Calculated properties

Within GFN1-xTB (tight binding), B4P3Sb (Amm2, orthorhombic) (remark: without LO-TO splitting) is found to have a top zone-centre optical mode of 776 1/cm. CuCdInS3 (Cm, monoclinic) was studied in DFT-HSE06 (remark: without LO-TO splitting), where its top zone-centre optical mode equals 336 1/cm. Within DFT-r2SCAN, BeCN2 (I-4m2, tetragonal) (pressurized to 5 GPa) (remark: without LO-TO splitting) is found to have a top zone-centre optical mode of 2217 1/cm. Within rVV10, OBr2 (I4_1/amd, tetragonal) (remark: without LO-TO splitting) is found to have a top zone-centre optical mode of 438 1/cm.